With r²SCAN, we obtain for Sc8Pt24B in Pm-3m a compression modulus of 218 GPa.
With r²SCAN+rVV10, we obtain for Cd4ZnTe5 in R3m a compression modulus of 44 GPa.
Calculations on ScNbCo2Si2 in Pmn2_1 with r²SCAN yield a compression modulus of 175 GPa.
Calculations on InZr4N3 in P6_3/mmc with r²SCAN yield a compression modulus of 184 GPa.
With r²SCAN+rVV10, we obtain for Cd2SF2 in P-3m1 a compression modulus of 99 GPa.
With PBEsol, we obtain for ScZr6TaN8 in Fm-3m a compression modulus of 273 GPa.
Calculations on BaYSc4Te8 in P2/m with r²SCAN yield a compression modulus of 35 GPa.
Calculations on Cs2AgI3 in Pnma with r²SCAN+rVV10 yield a compression modulus of 13 GPa.
With r²SCAN, we obtain for FeSiB in C2/m a compression modulus of 213 GPa.
Calculations on Ta6Au5C4 in P3m1 with r²SCAN yield a compression modulus of 219 GPa.
With r²SCAN+rVV10, we obtain for GeSi5 in C2 a compression modulus of 84 GPa.
With r²SCAN+U, we obtain for Co2Ga4O9 in P-3c1 a compression modulus of 244 GPa.
Calculations on HfPt5Zn in P4/mmm with r²SCAN yield a compression modulus of 198 GPa.
Calculations on Zn3Ge5Re4O6N10 in R3m with r²SCAN yield a compression modulus of 241 GPa.
Calculations on Na2MgSnS4 in P2/m with r²SCAN+rVV10 yield a compression modulus of 54 GPa.
Calculations on NaAl7Cr7Sb8TeO48 in Cmm2 with r²SCAN+U yield a compression modulus of 219 GPa.